{"compound": "fluorinated m-HfO₂(1̄11) at a coverage of 18.3 F atoms nm⁻²", "system": "surface Hf atom (bonded to 3 O and 4 F, and to O of the adsorbate; 2.1 Å below the adsorbate-free surface's top heavy atom) beside intact adsorbed hexafluoroacetylacetone (enol), coverage 0.76 per nm²", "method": "HSE06 ΔSCF on r2SCAN+rVV10 geometries", "remark": "its lab check passed, but had no case like this; the surface is metastable, as it has a lower form; its calibration, in a metal, may not carry over; a bond of the surface opens; less sure for a transition metal in a compound", "BE(Hf 4f7/2) relative to E_vac of the surface prior to adsorption (single-line experimental calibration) [eV]": 25.06}
{"compound": "CH₃-terminated amorphous SiO₂ (4.1 Si-CH₃ nm⁻²)", "system": "Hf atom (bonded to 4 O, and to O of the surface) of intact adsorbed Hf(OMe)4, coverage 0.69 per nm²", "method": "r2SCAN ΔSCF on r2SCAN+rVV10 geometries", "remark": "its lab check passed, but had no case like this; one small patch, and a learned potential made the glass; its calibration, in a metal, may not carry over; less sure for a transition metal in a compound", "BE(Hf 4f7/2) relative to E_vac of the surface prior to adsorption (single-line experimental calibration) [eV]": 21.47}